{"formula": "rammelsbergite (NiAs2)", "sg": "Pnnm", "case": "(100) surface, 11.7 Å film", "xc": "LDA", "density of states within about 0.2 eV of the Fermi level [states/eV per atom]": 0.312}